BaPt5Si [P4/mmm] by r²SCAN -> mean atomic volume 18.0 Å³ per atom
Sr7Mg5Si8O28 [P1], ion: Cu, by: interstitial, directions: 1 by a search for hops corrected in HSE06 (with a learned potential, which alone relaxed some or all structures) (remark: here with no correction for the supercell's size) -> E_m (Cu_i, lowest-barrier path, HSE06) 2.29 eV
orthorhombic iron germanide (Fe₂Ge) [Pbcm, #57] by r²SCAN -> modulus of elasticity in shear 35 GPa, Young's modulus (Y) 96 GPa
V3Ge5As [C2], (13-1) surface by r²SCAN -> surface energy per unit area 1.02 J/m^2
trigonal TiRh₃Ga₂ intermetallic [P-3m1, #164] by r²SCAN -> bulk modulus K 213 GPa
monoclinic N₂O₉S₂ [C2/c, #15] by r2SCAN+rVV10 -> mean atomic volume 12.4 Å³ per atom
orthorhombic zirconium iridium arsenide (ZrIrAs) [Pnma, #62] by r²SCAN -> formation energy -0.99 eV/atom
tetragonal yttrium tetraboride(201) surface [P4/mbm, #127] by r²SCAN -> work function Φ 3.63 eV; vs experiment: YB4 (phase not stated): work function 3.45 eV (1890 K, effective work function, approximate, thermionic emission)
tetragonal WCa₂TeO₈ [I-4, #82] by r²SCAN -> electronic dielectric permittivity ε_el (r2SCAN meta-GGA) 3.59
monoclinic TmLuO₄(11-1) surface [P2₁/m, #11] by r²SCAN (remark: 4f levels left out) -> depth of the valence band maximum below the vacuum level in semilocal DFT 5.92 eV, E_vac − E_CBM (semilocal DFT) 1.55 eV
trigonal Ca₃La₂Ni₇ intermetallic [P-3m1, #164] by r2SCAN+rVV10 -> bulk modulus K 78 GPa
K2Pt2V2OS7 [Pmn21], (100) surface, slab: large by the study of adsorption in HSE06+D4 (starting from r2SCAN+rVV10's structures) -> hydrogen adsorption energy E_ads at the HSE06-D4 level 0.14 eV
rhombohedral cesium rubidium magnesium iodide (CsRb₃MgI₆) [R-3c, #167] by r2SCAN+rVV10 -> calculated band-gap energy 3.94 eV
rhombohedral ferric molybdate(01-12) surface [R-3, #148], slab: large by the study of adsorption in HSE06+D4 (starting from r2SCAN's structures) -> E_ads of OH (HSE06+D4) 2.24 eV
MoGa3Al [R-3m] by r2SCAN+rVV10 -> mean atomic volume 19.8 Å³ per atom
CrSiF6 [P-1], (11-1) surface by r2SCAN+U+rVV10 -> surface energy per unit area 0.42 J/m^2